Calculated properties

Within r²SCAN, monoclinic SrPd2Sn2 [C2/m, no. 12] is found to have an avg. NN distance at the Sr site (18 neighbors) of 3.640 Å.